amorphous HfO2 with 6.7 OH per 100 Å² of surface, reaction O-[C3H9Si]* + Y(MeCp)3 → O-Y(MeCp)2* + [C3H9Si]MeCp (Y(MeCp)3 = tris(methylcyclopentadienyl)yttrium) at a full inhibitor layer of (dimethylamino)trimethylsilane (bound by SiMe3(NMe2) + H* → SiC3H9* + C2H7N; 2.5 per nm²), 1.19 nm² cell, gas at 10 Pa; transition-state theory on rev-vdW-DF2//r²SCAN+rVV10 (remark: not checked against measurements; from a constrained structure, not a true saddle; one patch of a glass that a learned potential made; the final products' energy is unknown; with estimated vibrations); log10 of the net rate per site in s⁻¹, ignoring competing reactions (150 °C): -39.5; log10 of the net rate per site in s⁻¹, ignoring competing reactions (250 °C): -32.6; log10 of the net rate per site in s⁻¹, ignoring competing reactions (350 °C): -27.9
clean TiN(100) surface, reaction Ru(tmm)(CO)3 → Ru(tmm)(CO)2* + CO* (Ru(tmm)(CO)3 = tricarbonyl(trimethylenemethane)ruthenium) at a full inhibitor layer of pinacolborane (bound by HBpin → HBpin*; 2.2 per nm²), less one molecule per cell,, 1.78 nm² cell; r²SCAN+rVV10 (remark: an unconfirmed saddle; its electronic state is in doubt; the inhibitors move aside, over an unknown barrier); Bader charge of the reacting Ti atom at the transition state: 1.87 e; Bader charge of the reacting Ru atom at the transition state: 0.73 e; Bader charge of the reacting C atom at the transition state: 0.75 e